According to r2SCAN, La<sub>4</sub>PdTe<sub>4</sub> [P-43m] (no spin) has a formation energy from the elements of -1.63 eV per atom.
At the HSE06 level, Re<sub>2</sub>SiP<sub>2</sub> [P-4c2] shows a calculated band gap of 0.96 eV.